[ωB97M-V//ωB97X-D3(BJ)] the gas-phase ligand exchange Ir(CH2CHCHCH2)Cp + AlH3 → IrH(CH2CHCHCH2) + AlH2Cp (remark: not checked against measurements; one step's saddle wasn't found in DFT): enthalpy change at 298 K from the separated reactants to the singlet activated complex of step 1 of 2 = 36.6 kJ mol⁻¹
[ωB97M-V//ωB97X-D3(BJ)] gas-phase ligand exchange Ir(acac)(cod) + Si2H6 → IrH(cod) + CH3C(O)CHC(CH3)OSiH2SiH3, acac: acetylacetonate, cod: 1,5-cyclooctadiene (remark: not checked against measurements): enthalpy change at 298 K from the separated reactants to the singlet activated complex of step 1 of 2 = 10.7 kJ mol⁻¹
[r2SCAN-D4//ωB97X-D3(BJ)] gas-phase ligand-exchange reaction TaBr5 + AlH3 → TaHBr4 + AlH2Br (remark: not checked against measurements): enthalpy change at 298 K from the separated reactants to the singlet activated complex of step 2 of 2 = -95.9 kJ mol⁻¹
[PBE0-D3(BJ)//ωB97X-D3(BJ)] gas-phase ligand exchange Co(acac)2 + BH3 → CoH(acac) + BH2OC(CH3)(CHC(CH3)(O)), acac: acetylacetonate (remark: not checked against measurements): transition-state enthalpy at 298 K (relative to the separated reactants, quartet path, step 2 of 2) = 6.2 kJ/mol
[PBE0-D3(BJ)//ωB97X-D3(BJ)] the gas-phase ligand exchange WCl6 + AlH3 → WHCl5 + AlH2Cl (remark: not checked against measurements; part of the path wasn't followed, so the barrier may be higher): 298 K enthalpy of the transition structure on the singlet PES relative to infinitely separated reactants = 8.2 kJ mol⁻¹
[r2SCAN-D4//ωB97X-D3(BJ)] the gas-phase oxidative addition Mo(CO)5 + HI → MoHI(CO)5 (remark: the same calculation in ωB97M-V missed its lab check on activation energies; part of the path wasn't followed, so the barrier may be higher; one step's saddle wasn't found in DFT): enthalpy change at 298 K from the separated reactants to the singlet activated complex of step 2 of 2 = -67.7 kJ mol⁻¹
[PBE0-D3(BJ)//ωB97X-D3(BJ)] the gas-phase reaction WF6 + Si(NH2)4 → W(NH2)F5 + SiF(NH2)3, second reactant: a molecular model of an amino group; surface modeled: silicon nitride (remark: not checked against measurements; part of the path wasn't followed, so the barrier may be higher): 298 K enthalpy of the transition structure on the singlet PES relative to infinitely separated reactants = 34.7 kJ mol⁻¹
[PW6B95-D3(BJ)//ωB97X-D3(BJ)] gas-phase ligand-exchange reaction GaF3 + AlH3 → GaHF2 + AlH2F (remark: not checked against measurements): enthalpy change at 298 K from the separated reactants to the singlet activated complex of step 2 of 2 = -180.6 kJ mol⁻¹
[r2SCAN-D4//ωB97X-D3(BJ)] gas-phase oxidative addition Mo(CH2CHCH2)Cp(CO) + Si2H6 → Mo(CH2CHCH2)(SiH3)2Cp(CO) (remark: the same calculation in ωB97M-V missed its lab check on activation energies; part of the path wasn't followed, so the barrier may be higher): enthalpy change at 298 K from the separated reactants to the singlet activated complex of step 2 of 2 = -116.7 kJ mol⁻¹
[PW6B95-D3(BJ)//ωB97X-D3(BJ)] the gas-phase ligand exchange WF6 + AlH3 → WHF5 + AlH2F (remark: not checked against measurements): enthalpy change at 298 K from the separated reactants to the singlet activated complex of step 1 of 2 = -2.1 kJ mol⁻¹
[PW6B95-D3(BJ)//ωB97X-D3(BJ)] the gas-phase oxidative addition RhCp + SiH2Cl2 → Rh(SiH2Cl)CpCl (remark: the same calculation in ωB97M-V missed its lab check on activation energies): enthalpy change at 298 K from the separated reactants to the singlet activated complex of step 2 of 2 = -125.0 kJ mol⁻¹
[PW6B95-D3(BJ)//ωB97X-D3(BJ)] gas-phase ligand-exchange reaction BBr3 + BH3 → BHBr2 + BH2Br (remark: not checked against measurements): enthalpy change at 298 K from the separated reactants to the singlet activated complex of step 1 of 2 = -15.1 kJ mol⁻¹